Simulation summary

## Rb2VCl6 (Immm, No. 71)
r2SCAN+U+rVV10 results
density of states effective mass for electrons: 1.8 mₑ
N_C (300 K): 5.9e+19 cm^-3
gap to the next-higher conduction band in the same spin channel: 0.04 eV
energy separation to the opposite-spin conduction band minimum: 0.82 eV
m_h: 3.7 mₑ
valence-band density-of-states effective mass: 2.3 mₑ

## NaSr3OsO6 (R-3c, No. 167)
r²SCAN results
conduction-band effective mass parallel to the ab plane: 5.2 mₑ
electron effective mass along c: 5.4 mₑ

## CrS2 (R3m, No. 160)
r2SCAN+rVV10 results
shortest Cr–S bond length: 2.31 Å

## GdCrSO6 (P-31c)
HSE results
computed electronic band gap: 4.6 eV